DFT results

HSE06+D3(BJ) predicts that W on Hf's site near the interface of amorphous HfO2 on monolayer WS2 (5.7 Å into the amorphous HfO2 from interface 1, at a site bonded to 6 O) (remark: one site in one model; one charge is only metastable; this method missed its lab check) has a trap level Et(+1/0) measured from EV of the WS2 monolayer of 2.32 eV, a (+1/0) charge transition level relative to the monolayer WS2 CBM, measured downward of -0.25 eV, a (+1/0) charge transition level above the VBM of amorphous HfO2 of 3.61 eV and a thermodynamic transition level (+1/0), energy below the conduction band minimum of amorphous HfO2 of 1.94 eV.